Computed values

Ba$_2$LaNbO$_6$ (space group R-3, No. 148) / r2SCAN / electron density of states mass: 2.9 m_e / effective density of conduction states at 300 K: 1.3e+20 per cm³ / distance to the next conduction band: 0.09 eV / hole mass: 3.0 m_e / hole density of states mass: 11 m_e / effective density of valence states at 300 K: 8.9e+20 per cm³